- tetragonal Sc-Au-Cu compound Sc3Au2Cu [P4/mmm], (101) face, 9.4 Å thick film: r2SCAN near-Fermi-level density of states (DOS, window half-width ≈ 0.2 eV) 0.795 states/eV per atom
- tetragonal Zr-Ti-Zn compound Zr5TiZn4 [P4/mmm], (110) face, 6.9 Å thick film: HSE12 near-Fermi-level density of states (DOS, window half-width ≈ 0.2 eV) 0.687 states/eV per atom